DFT-LDA predicts that monoclinic AlLaSeS in Pm, monoclinic (biaxially strained by +0.8% in the (001) plane) has a V/N of 23 Å³ per atom.